Calculated properties

formula; space group; theory; ΔE_f [eV/atom]; observed
Be4CuLi; F-43m; DFT-r2SCAN; -0.1; -
Fe3W2Si; P63/mmc; DFT-r2SCAN; -0.2; -
IrGaMgO5; P-1; DFT-r2SCAN; -1.7; -
Ir5Ta2Si; P4/mmm; DFT-r2SCAN; -0.6; -
Ni2FeRe; C2/m; DFT-r2SCAN; 0.0; -
RuTlO4; P21/c; DFT-r2SCAN; -0.9; -
CoNi5GeTe2; I4mm; DFT-r2SCAN; -0.1; -
V2SiO4; Imma; DFT-r2SCAN; -2.6; -
cubic calcium titanate; Pm-3m; DFT-r2SCAN; -3.4; CaTiO3 (orthorhombic perovskite, Pnma): formation enthalpy = -1660.6 kJ/mol (298 K)
Y9Sb7O24; R3m; DFT-r2SCAN; -2.8; -
Ga2Mg3O4; P-3m1; DFT-r2SCAN; -2.3; -
SnBiF5; P4mm; r2SCAN+rVV10; -2.5; -
HgNaSb; F-43m; r2SCAN+rVV10; -0.3; -
Mo11P; P-3m1; DFT-r2SCAN; 0.0; -
Fe10YGe2; Immm; DFT-r2SCAN; -0.1; -
WCu4O5; Cmc21; DFT-r2SCAN; -1.2; -
Au2Ni2Se5; P21/m; r2SCAN+rVV10; -0.2; -
TcSi2; I4/mmm; DFT-r2SCAN; -0.4; -
Sr2As; P21/c; r2SCAN+rVV10; -1.1; -
ZrFeO4; I4/mcm; r2SCAN+U; -2.5; -
ZnB4Sb3; P1; r2SCAN+rVV10; 0.1; -
AuFeV; P4/nmm; DFT-PBEsol; -0.1; -
Mn6VNb; Pm; DFT-r2SCAN; 0.1; -
Mg4VO5; R-3m; r2SCAN+U; -2.9; -